DFT results

| Formula | Space group | Case | Method | Remark | Result |
|---|---|---|---|---|---|
| non-crystalline In–Ga–Zn oxide with [In]:[Ga]:[Zn] = 10:1:1 | - | O atom (bonded to 3 In at 2.05 to 2.11 Å), defect-free, quenched sample 5 | HSE06 on r2SCAN geometries | such values missed their lab check; a learned potential made the glass | ¹⁷O QCC (C_Q) 4.92 MHz |
| diamond cubic Si | Fd3̄m | Co interstitial defect (Coᵢ), charge 0, spin 1/2, about D3d symmetry, nucleus: Si with 1 Co at 2.33 Å and 4 Si at 2.33 to 2.43 Å, 2.33 Å from the atom with the most spin, mean of 6 alike | PBEsol on HSE06 geometries | not HSE06's ground state; another electronic state than HSE06's; not a gapped ground state in this method; the isotropic part lacks core polarization | isotropic hyperfine constant a(²⁹Si) 2.39 MHz; anisotropic part b of the silicon-29 hyperfine interaction (where A∥ = a + 2b) 1.68 MHz |